Simulation summary

| Formula | Space group | Functional | Remark | ΔH_f [eV per atom] |
|---|---|---|---|---|
| Al4Co2Cu | R-3m | r²SCAN | - | -0.38 |
| As9Cs2Mg12Rb | Cmmm | GAM | doubtful: it includes the strain energy of another functional's geometry | -0.14 |